Calculations on Li_Be in wurtzite BeO (net spin 1 μB at charge 0 and 0 μB at charge -1) with r2SCAN meta-GGA (remark: from an extrapolated curve; such values missed their lab check) yield a relaxation energy (charge 0, from the geometry of charge -1) of 0.52 eV and a Huang Rhys factor (charge 0, from the geometry of charge -1) of 5.4.
Calculations on the H_i-Si_Ga complex in wurtzite GaN [P63mc] (net spin 1 μB at charge +1 and 0 μB at charge 0) with HSE06 hybrid DFT (remark: one charge is never the lowest (negative U); the pair isn't bound at some charges; such values missed their lab check) yield a relaxation energy (charge +1, from the geometry of charge 0) of 1.09 eV, a Huang Rhys factor (charge +1, from the geometry of charge 0) of 21, an effective phonon energy (charge +1, along the +1/0 configuration coordinate) of 48 meV, a relaxation energy (charge 0, from the geometry of charge +1) of 1.28 eV, a Huang Rhys factor (charge 0, from the geometry of charge +1) of 20 and an effective phonon energy (charge 0, along the +1/0 configuration coordinate) of 63 meV.